DFT results

Q: What does r2SCAN give for BaAg3F6 in Cmmm (remark: the magnetic order is undecided)?
A: The magnetic moment is 0.1 μB per atom.

Q: What does r2SCAN+U give for Ca3Mo2O7 in Cc?
A: The magnetic moment is 0.0 μB per atom.

Task: estimate the PBEsol result for V3Co3Ga2 in Pn-3m.
Answer: magnetic moment 0.2 μB per atom

Task: estimate the r2SCAN result for Sc5AsSe4 in Immm.
Answer: magnetic moment 0.0 μB per atom

Task: estimate the HSE06 result for monoclinic gallium(III) oxide.
Answer: magnetic moment 0.0 μB per atom

Task: estimate the r2SCAN+U result for TiVO4 in P-1.
Answer: magnetic moment 0.2 μB per atom

Task: estimate the r2SCAN result for gamma-cuprous chloride.
Answer: magnetic moment 0.0 μB per atom

Q: What does r2SCAN give for YMnGe in Pnma?
A: The magnetic moment is 0.0 μB per atom.

Task: estimate the r2SCAN result for ScGa in Pm-3m.
Answer: magnetic moment 0.0 μB per atom

Task: estimate the r2SCAN result for PbSnO4 in Cmmm.
Answer: magnetic moment 0.0 μB per atom

Task: estimate the HSE06 result for AgCuAl2Se4 in I-42m.
Answer: magnetic moment 0.0 μB per atom

Q: What does r2SCAN+U give for Ni7(TeO3)6Cl2 in R-3?
A: The magnetic moment is 0.0 μB per atom.